At the PBE level, rubidium-intercalated graphite (RbC8) (pressure: 8 GPa) shows a volume per atom of 12 Å³ per atom. At the PET-OMAD-S+D3(BJ) (machine-learned potential) level, InGa5Al2S8 (P3m1) shows a bulk modulus B of 42 GPa. At the r²SCAN+rVV10 level, HfPtS2Se2 (Pm) (applied [010]–[100] shear of +3%) (remark: without LO-TO splitting) shows a highest phonon wavenumber at q = 0 (without LO–TO splitting) of 332 cm^-1. According to r²SCAN+D3(BJ), TlGaS2 (P3m1) has a CBM effective mass of 0.14 m_e.